r²SCAN+U predicts that monoclinic bismuth nickel manganese oxide [#15] has a volumetric mass density of 8.87 g/cm3 and an energy relative to competing phases of 15 meV per atom. r2SCAN predicts that tetragonal FeMn3As2 [#99] has a volumetric mass density of 6.73 g/cm3, a cohesive energy of 3.56 eV atom⁻¹ and an electronic DOS g(EF) of 0.499 per eV per atom. r²SCAN+U gives trigonal Mn2CoRbO6 [#162] a volumetric mass density of 4.13 g/cm3 and an energy relative to competing phases of -51 meV per atom. r²SCAN+U gives rhombohedral MoInO3 [#148] a volumetric mass density of 6.88 g/cm3. rev-vdW-DF2 predicts that HfS [P63/mmc] has a volumetric mass density of 10.20 g/cm3, an energy relative to competing phases of 133 meV per atom and an electronic DOS g(EF) of 0.13 per eV per atom. r2SCAN predicts that tetragonal In2BeTe4 [#82] has a volumetric mass density of 5.49 g/cm3, an energy relative to competing phases of -2 meV per atom and a cohesive energy of 2.98 eV atom⁻¹. r²SCAN+rVV10 gives Mg2GeS4 [Pnma] a volumetric mass density of 2.91 g/cm3, an energy relative to competing phases of -39 meV per atom and a cohesive energy of 4.04 eV atom⁻¹. r²SCAN+rVV10 gives tetragonal Pd2RhTh [#123] a volumetric mass density of 12.77 g/cm3, an energy relative to competing phases of 3 meV per atom, a cohesive energy of 6.14 eV atom⁻¹ and an electronic DOS g(EF) of 0.37 per eV per atom. PBEsol gives monoclinic In4ScS6 [#12] a volumetric mass density of 4.74 g/cm3, an energy relative to competing phases of 73 meV per atom and an electronic DOS g(EF) of 0.21 per eV per atom. r2SCAN gives tetragonal vanadium(IV) oxide [#119] a volumetric mass density of 4.01 g/cm3, an energy relative to competing phases of 197 meV per atom, a cohesive energy of 5.89 eV atom⁻¹ and an electronic DOS g(EF) of 0.39 per eV per atom. As measured, VO2 (monoclinic, P21/c) has a cohesive energy of 5.9241 eV per atom (0 K). As measured, VO2 (P21/c) has a density of 4.65 g/cm³ (specific gravity). r2SCAN gives cubic Mg6TlNaS8 [#225] a volumetric mass density of 3.52 g/cm3, an energy relative to competing phases of 47 meV per atom and a cohesive energy of 3.69 eV atom⁻¹. PBEsol gives hexagonal hafnium monophosphide [#187] a volumetric mass density of 9.75 g/cm3, an energy relative to competing phases of 212 meV per atom and an electronic DOS g(EF) of 1.02 per eV per atom. In experiments on HfP (hexagonal, P63/mmc), the density is 9.78 g/cm³ (theoretical (X-ray) density). r²SCAN+U predicts that tetragonal MnNi4O5 [#87] has a volumetric mass density of 6.47 g/cm3 and an energy relative to competing phases of 13 meV per atom. r2SCAN gives SrWO4 [P21/c] a volumetric mass density of 5.92 g/cm3, an energy relative to competing phases of 65 meV per atom and a cohesive energy of 6.35 eV atom⁻¹. In the lab, SrWO4 (scheelite, I41/a) shows a density of 6.354 g/cm³. r²SCAN+U gives rhombohedral CoBe2CuO4 [#160] a volumetric mass density of 5.11 g/cm3 and an energy relative to competing phases of 17 meV per atom. r²SCAN+U predicts that anatase titanium(IV) oxide [#141] has a volumetric mass density of 3.86 g/cm3 and an energy relative to competing phases of -151 meV per atom. Experimentally, it has a density of 3.84 g/cm³ (anatase). r²SCAN+rVV10 gives monoclinic Ge2SiH2SeCl2 [#14] a volumetric mass density of 2.92 g/cm3, an energy relative to competing phases of 79 meV per atom and a cohesive energy of 3.34 eV atom⁻¹. r²SCAN+rVV10 predicts that trigonal ZrMgTe2IBr [#156] has a volumetric mass density of 5.14 g/cm3, an energy relative to competing phases of 20 meV per atom, a cohesive energy of 3.86 eV atom⁻¹ and an electronic DOS g(EF) of 0.10 per eV per atom. r2SCAN predicts that Mg3Cd5SbN [P4mm] has a volumetric mass density of 6.70 g/cm3, an energy relative to competing phases of 55 meV per atom, a cohesive energy of 2.10 eV atom⁻¹ and an electronic DOS g(EF) of 0.21 per eV per atom. r2SCAN gives monoclinic IrSi4As2 [#8] a volumetric mass density of 5.88 g/cm3, a cohesive energy of 4.68 eV atom⁻¹ and an electronic DOS g(EF) of 0.51 per eV per atom. r²SCAN+rVV10 predicts that rhombohedral Sn3HfPb4O12 [#146] has a volumetric mass density of 7.87 g/cm3, an energy relative to competing phases of 57 meV per atom and a cohesive energy of 5.11 eV atom⁻¹. r2SCAN gives hexagonal ThPb3K2F12 [#174] a volumetric mass density of 6.80 g/cm3, an energy relative to competing phases of -4 meV per atom and a cohesive energy of 4.71 eV atom⁻¹. rev-vdW-DF2 predicts that monoclinic Pd5P8S2 [#14] has a volumetric mass density of 5.36 g/cm3 and an energy relative to competing phases of 9 meV per atom. r²SCAN+rVV10 gives CuPt-ordered GaAs0.5P0.5 a volumetric mass density of 4.79 g/cm3, an energy relative to competing phases of 10 meV per atom and a cohesive energy of 3.64 eV atom⁻¹. r²SCAN+rVV10 predicts that KTe2 [Imm2] has a volumetric mass density of 4.30 g/cm3, an energy relative to competing phases of 48 meV per atom, a cohesive energy of 2.63 eV atom⁻¹ and an electronic DOS g(EF) of 0.24 per eV per atom. r2SCAN gives rhombohedral Al3YGe3 [#148] a volumetric mass density of 4.20 g/cm3, an energy relative to competing phases of -5 meV per atom, a cohesive energy of 4.14 eV atom⁻¹ and an electronic DOS g(EF) of 0.11 per eV per atom. r2SCAN gives orthorhombic SnPt2Zn2O8 [#36] a volumetric mass density of 8.47 g/cm3, an energy relative to competing phases of 45 meV per atom and a cohesive energy of 4.29 eV atom⁻¹. r2SCAN predicts that Fe8NiPd3 [P4/mmm] has a volumetric mass density of 8.91 g/cm3, an energy relative to competing phases of 73 meV per atom, a cohesive energy of 4.54 eV atom⁻¹ and an electronic DOS g(EF) of 0.82 per eV per atom. r2SCAN gives cubic ordered Na4Sr0.5Ca0.5C3N6 [#221] a volumetric mass density of 2.35 g/cm3 and a cohesive energy of 4.83 eV atom⁻¹. r²SCAN+rVV10 predicts that monoclinic Sn4InSb7 [#11] has a volumetric mass density of 6.87 g/cm3, an energy relative to competing phases of 38 meV per atom, a cohesive energy of 3.01 eV atom⁻¹ and an electronic DOS g(EF) of 0.39 per eV per atom. r²SCAN+D4 gives monoclinic GeNb9O9Cl20F [#8] a volumetric mass density of 3.49 g/cm3 and an energy relative to competing phases of 21 meV per atom. r2SCAN predicts that ZnGa2GeN4 [I-4] has a volumetric mass density of 6.11 g/cm3, an energy relative to competing phases of 20 meV per atom and a cohesive energy of 4.25 eV atom⁻¹.